[rev-vdW-DF2] elementary step CH₂C(CH₂)N* → CH₂CN* + CH₂* over the Ni/Si termination of NiSi(111) after deposition of 2.6 Ni atoms per nm², 1.16 nm² cell (remark: the barrier may be too low, as DFT didn't follow the whole path): d(C–C) at the saddle point for the bond being cleaved = 2.18 Å, imaginary frequency of the transition state (magnitude, rigid slab) = 189 cm⁻¹, net charge on the adsorbate at the saddle point (Bader partitioning) = -2.27 e, zero-point vibrational energy correction to the forward reaction barrier = -0.10 eV